## amorphous InGaZnO4 of low density (4.75 g/cm³), O atom (bonded to 1 Ga and 2 Zn; 3.26 Å from the defect) at an O vacancy holding one H (charge -1; as H on metal; the missing O was bonded to 1 In, 1 Ga and 1 Zn; nearest metals In at 2.0 Å, Zn at 2.0 Å, Ga at 2.0 Å, Ga at 3.0 Å and Zn at 3.7 Å)
r2SCAN results
remark: not checked against measurements; a learned potential made the glass; it may ionize in a larger cell; metals trap two of the electrons, and in HSE06 such forms are almost never as stable as charge +1; without the cell's charged background, about 0.2 eV higher per unit of positive charge; with the core hole its sign may differ
initial-state O 1s core-level binding energy shift relative to the O average in the defect-free film: -0.15 eV
O 1s BE shift (initial state only, same atom, defective minus pristine): 0.03 eV